First-principles data

Task: estimate the LAK with a full core hole on r2SCAN geometries result for the mean spectrum of 8 random O atoms in amorphous InGaZnO4 of low density (4.75 g/cm³) (defect-free, quenched sample 3, 1 eV broadening, energy scale calibrated to ZnO's measured peak) (remark: such values missed their lab check; a learned potential made the glass).
Answer: onset of the O K-edge absorption (where the cross-section reaches 0.25 Mb) 531.74 eV, centroid of the O K-edge absorption (over 528 to 548 eV) 538.50 eV and peak energy of the O K-edge absorption (the only peak) 534.6 eV